Computed values

[hybrid DFT (HSE06)] (110) Cs3H2F surface (I4/mmm, No. 139), t_film = 6.1 Å: surface energy γ = 0.1 J/m2
[DFT-PBEsol] Ge2Mg2Se3Te (Cm, No. 8): volume = 22 A^3/atom